Calculated properties

compound & space group & theory & remark & result \\
\hline
CN4Nb4Ta & P3m1 & r2SCAN & - & resistivity ρ at 300 K 23.8 uOhm cm \\
N6NbTi2W3 & R3 & r2SCAN+SOC & - & formation enthalpy -0.92 eV per atom \\
ordered In0.5Ga0.5As0.75Sb0.25 & P3m1 & rev-vdW-DF2 & - & formation enthalpy -0.14 eV per atom \\
Br2H5N & Imm2 & PBEsol+D3(BJ) & - & mean atomic volume 14.7 Å^3/atom \\
AgAlSr2 & Fm-3m & PBEsol & - & softest optical mode frequency at q = 0 (negative if unstable) 60.82 cm⁻¹; electron-phonon coupling constant λ 0.454; electronic mean free path at T = 300 K 4.410 nm \\
AsGa3PSb & C2221 & PBEsol & without LO-TO splitting & highest optical phonon frequency at Γ 349 cm⁻¹ \\
Co6TaV & Cmmm & r2SCAN & doubtful & formation enthalpy -0.04 eV per atom \\
As2Na4Zn & R-3m & LDA & - & average electron effective mass 0.15 m₀ \\